Calculated properties

- AsNa6PS8 (P-4): PBE+D3 (remark: doubtful: the cell and its end members may not have kept one structure) mixing enthalpy with respect to P-421c Na3PS4 and P-421c Na3AsS4 0.780 meV atom⁻¹